Computed values

When ThAu2In [Fm-3m] is calculated with r2SCAN, with faces that PET-OMat relaxed and DFT didn't, the E_form (5 nm NP, MLFF-only slab relaxation) is -0.529 eV atom⁻¹. When Ga16PdPb7Te16Se16 [P1, triclinic] is calculated with HSEsol, the E_form is -0.51 eV atom⁻¹. We ran HSE on Ti7BiSi8O28 [C2, monoclinic] and found that its E_form is -2.88 eV atom⁻¹. We ran HSE on MgSn2O5 [Cmcm] and found that its minimum vertical separation between the two lowest conduction bands near the CBM (HSE06, up to 5 eV) is 2.04 eV. We ran a search for surface states (r2SCAN+rVV10) on spinel CdY2Se4 (remark: may differ on a face or cut of like energy) and found that its calculated extent of unoccupied surface states into the band gap is 0.00 eV, its calculated in-gap extent of occupied surface states above the bulk VBM is 0.30 eV and its calculated total extent of surface states into the band gap is 0.30 eV. We ran RPBE on a (101) slab of CuAu-I-type PdMn (remark: on (101), next to Mn and Pd) and found that its RPBE dissociative adsorption energy of H2 (adjacent fragments) is -0.11 eV. We ran r²SCAN on a (119) slab of Fe8Tc [Fmmm, orthorhombic] and found that its surface formation energy is 2.49 J m⁻². When the (100) surface of In3AsS2 [Pmma] is calculated with r²SCAN, the surface formation energy is 0.43 J m⁻². When G-La2Si2O7 [P21/c] is calculated with r²SCAN, the calculated Eg (direct) is 5.54 eV. When a (010) slab of Au5Pd6Zr [Cmmm, orthorhombic] is calculated with r²SCAN, the work function is 4.97 eV. When Th3Pd4 [R-3] is calculated with r2SCAN+rVV10, the K0 is 115 GPa. When InMgDy [P-62m, hexagonal] is calculated with r²SCAN, the E_form is -0.51 eV atom⁻¹.